## Sc₂SiO₄(CO₃) (space group #2)
r2SCAN meta-GGA results
average Bader charge of Sc: 2.18 e
average Bader charge of Si: 3.32 e
average Bader charge of C: 2.41 e
average Bader charge of O: -1.44 e

## Ca₂ZnPtO₆ (space group #14)
r2SCAN meta-GGA results
average Bader charge of Ca: 1.61 e
average Bader charge of Zn: 1.42 e
average Bader charge of Pt: 1.90 e
average Bader charge of O: -1.09 e

## TlAcTe2 (space group R-3m)
r2SCAN+rVV10 results
average Bader charge of Tl: 0.49 e
average Bader charge of Ac: 1.90 e
average Bader charge of Te: -1.19 e

## ScCoIn₅ (space group #123)
r2SCAN meta-GGA results
average Bader charge of Sc: 1.39 e
average Bader charge of Co: -0.49 e
average Bader charge of In: -0.18 e

## CsVP₂S₇ (space group #5)
r2SCAN meta-GGA results
average Bader charge of Cs: 0.87 e
average Bader charge of V: 1.55 e
average Bader charge of P: 1.58 e
average Bader charge of S: -0.80 e

## Ba₃Sr₆Mg (space group #11)
r2SCAN meta-GGA results
average Bader charge of Ba: 0.36 e
average Bader charge of Sr: 0.22 e
average Bader charge of Mg: -2.01 e

## CoIr₂Ga₃ (space group #123)
r2SCAN meta-GGA results
average Bader charge of Co: -0.23 e
average Bader charge of Ir: -0.93 e
average Bader charge of Ga: 0.70 e

## Ta4CoSi (space group P4/mcc)
r2SCAN meta-GGA results
average Bader charge of Ta: 0.68 e
average Bader charge of Co: -1.42 e
average Bader charge of Si: -1.31 e

## Ca4Rh3 (space group C2/c)
r2SCAN meta-GGA results
average Bader charge of Ca: 1.26 e
average Bader charge of Rh: -1.68 e

## Zr₃MnN (space group #63)
r2SCAN meta-GGA results
average Bader charge of Zr: 1.16 e
average Bader charge of Mn: -1.52 e
average Bader charge of N: -1.95 e

## BaCa₄Zn₂ (space group #65)
r2SCAN meta-GGA results
average Bader charge of Ba: 1.03 e
average Bader charge of Ca: 0.69 e
average Bader charge of Zn: -1.74 e

## Sc₄FeAg₃ (space group #123)
r2SCAN meta-GGA results
average Bader charge of Sc: 1.48 e
average Bader charge of Fe: -1.53 e
average Bader charge of Ag: -1.46 e